DFT results

NbVCu2Ge4 (P4mm), tantalum atom occupying a vanadium lattice site, 1 in 4 | PET-OMAD-S (machine-learned potential) | substitution energy -0.19 eV